r2SCAN run on Sc2Mn4Ga3C3 in C2/c finished: electronic DOS at the Fermi energy = 0.33 per eV per atom
r2SCAN run on Ca5Cu4 in P21/c finished: electronic DOS at the Fermi energy = 0.50 per eV per atom